Calculated properties

With DFT (PBE), we obtain for Si<sub>2</sub>GeO<sub>6</sub> in C222 (at 20 GPa) an effective mass of electrons of 0.53 m_0.
Calculations on Li2NbBiO6 in R3 (-1% uniaxial strain along [0001]) with LAK yield an effective mass of electrons of 0.70 m_0.
Calculations on In7P5As2 in C2 (C2 order with 48% unlike pairs) with DFT (PBE) yield an effective mass of electrons of 0.03 m_0.
With DFT-LDA, we obtain for K<sub>2</sub>HgF<sub>4</sub> in I4/mmm an effective mass of electrons of 0.63 m_0.
With revPBE+D3(BJ), we obtain for SiO<sub>2</sub> in Imma (biaxial ε<sub>∥</sub> = -0.8%, (100) plane) an effective mass of electrons of 0.62 m_0. Measurements on SiO2 (amorphous) find an electron mass of 0.5 m_e (film, tunnelling effective mass, thermally grown thin oxide, Fowler-Nordheim tunnelling).
Calculations on La<sub>2</sub>ScAl<sub>3</sub>O<sub>9</sub> in Cmmm with LAK yield an effective mass of electrons of 0.98 m_0.
With r2SCAN meta-GGA, we obtain for GeSi<sub>2</sub>N<sub>4</sub> in Pm (biaxial ε<sub>∥</sub> = -3%, (100) plane) an effective mass of electrons of 0.42 m_0.
With DFT (PBEsol), we obtain for Pb<sub>6</sub>S<sub>5</sub>Se in P2/m (remark: doubtful: the gap is so narrow that the bands may be inverted) an effective mass of electrons of 0.13 m_0.
Calculations on Bi<sub>2</sub>In<sub>4</sub>SeTe<sub>8</sub> in Cm with r2SCAN+D3(BJ) (remark: doubtful: the gap is so narrow that the bands may be inverted) yield an effective mass of electrons of 0.19 m_0.
Calculations on Sc2InGaO6 in P-6m2 with DFT (PBEsol) yield an effective mass of electrons of 0.39 m_0.
With DFT (PBEsol), we obtain for Cd2ZnSeTe2 in P3m1 (+1.5% biaxial strain in the (0001) plane, other dimensions held) an effective mass of electrons of 0.05 m_0.
With GFN1-xTB (tight binding), we obtain for ZrTi<sub>3</sub>O<sub>8</sub> in P1 (biaxial ε<sub>∥</sub> = -1%, (001) plane) (remark: doubtful: it relaxed to a cell whose proportions differ from the given one's by over 8%) an effective mass of electrons of 1.69 m_0.
With r2SCAN+rVV10, we obtain for ScSbSe<sub>2</sub>Te in R3m an effective mass of electrons of 0.61 m_0.
With DFT (PBEsol), we obtain for InAl<sub>5</sub>N<sub>6</sub> in P3m1 (sheared by +3.6% between the [0001] and [11-20] axes) an effective mass of electrons of 0.36 m_0.
With GLLB-SC, we obtain for InAlS<sub>3</sub> in R3c (biaxial ε<sub>∥</sub> = +2%, (0001) plane) an effective mass of electrons of 0.20 m_0.
With DFT (PBE), we obtain for SrTiO<sub>3</sub> in P6<sub>3</sub>/mmc an effective mass of electrons of 0.67 m_0. Experiment gives SrTiO3 (phase not stated) an electron mass of 4.9 m_e (5.3e+20 carriers per cm³, 4.2 K, density-of-states, all ellipsoids, n-type hydrogen-reduced, magnetic susceptibility).
With vdW-DF2, we obtain for CrO<sub>3</sub> in Ama2 (biaxial ε<sub>∥</sub> = -3.6%, (001) plane) (remark: doubtful: the k-points may have missed a band edge, or a crossing of bands) an effective mass of electrons of 5.02 m_0.
Calculations on MgZnSe<sub>2</sub> in R-3m with DFT (PBE) yield an effective mass of electrons of 0.21 m_0.
Calculations on Ba<sub>2</sub>O<sub>3</sub> in I4<sub>1</sub>md with DFT (PBE) yield an effective mass of electrons of 1.34 m_0.
Calculations on Li<sub>4</sub>ZrTiSi<sub>2</sub>O<sub>10</sub> in P4mm (biaxial ε<sub>∥</sub> = -1.2%, (001) plane) with DFT (PBEsol) yield an effective mass of electrons of 1.80 m_0.
With DFT (PBEsol), we obtain for Mg<sub>2</sub>Zn<sub>3</sub>O<sub>5</sub> in R3m an effective mass of electrons of 0.22 m_0.
Calculations on Sn<sub>5</sub>Ge<sub>3</sub>O<sub>8</sub> in Imm2 (biaxial ε<sub>∥</sub> = +1.5%, (001) plane) with r2SCAN meta-GGA yield an effective mass of electrons of 0.26 m_0.
With DFT (PBEsol), we obtain for a sheet of SnS (remark: doubtful) an effective mass of electrons of 0.15 m_0.
Calculations on Mg<sub>3</sub>SeTe<sub>2</sub> in P3m1 with DFT (PBEsol) yield an effective mass of electrons of 0.20 m_0.